Calculated properties

(21-30) strontium nickelate surface (P6<sub>3</sub>mc, #186), top layer O, then O, Sr and O, from the bulk band edges / r2SCAN+U / ionization potential: 5.98 eV
KGeON (Pca21), (010) surface, ending in K over O, from the bulk band edges / HSE06 / ionization potential: 3.83 eV